First-principles data

Compound & System & Theory & Remark & Log10 of the net rate per site in s⁻¹, ignoring competing reactions (150 °C) & Log10 of the net rate per site in s⁻¹, ignoring competing reactions (250 °C) & Log10 of the net rate per site in s⁻¹, ignoring competing reactions (350 °C) \\
\hline
amorphous SiO$_2$ with 4.1×10¹⁴ OH/cm² & reaction O-[C3H9Si]* + HfCl4 → O-HfCl3* + [C3H9Si]Cl at a full inhibitor layer of (dimethylamino)trimethylsilane (bound by SiMe3(NMe2) + H* → SiC3H9* + C2H7N; 2.8 per nm²), less one molecule per cell,, 1.45 nm² cell, gas at 10 Pa & transition-state theory on ωB97M-V//r2SCAN+rVV10 & not checked against measurements; one patch of a glass that a learned potential made; the slab has a lower form; with estimated vibrations & -5.0 & -4.1 & -3.5 \\